diffusion of the interstitial C along the coincidence interface of IrAl(110) with O-terminated α-quartz SiO2(0001), domain-matched at 10:6 surface unit cells, 0° twist, SiO2 carrying strains of 1.4% and -0.6%; RPBE (remark: the same calculation in r2SCAN missed its lab check; an idealized interface); migration barrier along [001]: 2.55 eV; migration barrier along [1-10]: 2.17 eV; lowest activation energy for migration along the boundary minus that in the bulk: 2.02 eV; migration barrier in the easiest direction minus the bulk's, plus the segregation energy: -2.32 eV
NbC [No. 225], Ir diffusion by exchange with a vacancy, replacing niobium, with a niobium-site vacancy as its partner; r2SCAN (remark: not checked against measurements; activation energies built on it missed their lab check); Em (3D): 4.34 eV; highest saddle-point energy for solute jumps, relative to the most stable solute–vacancy pair: 2.27 eV
HfC [Fm-3m], W migration by the vacancy mechanism, on Hf's site, paired with a vacancy of Hf; optB86b-vdW on r2SCAN geometries (remark: not checked against measurements; a lower path may be missing; activation energies built on it missed their lab check); Em (3D): 6.03 eV; highest saddle-point energy for solute jumps, relative to the most stable solute–vacancy pair: 6.03 eV
diffusion of the pair of substitutional Cu and a vacancy on Rh sites in bulk CsCl-type RhAl; RPBE (remark: not checked against measurements); migration energy barrier: 3.10 eV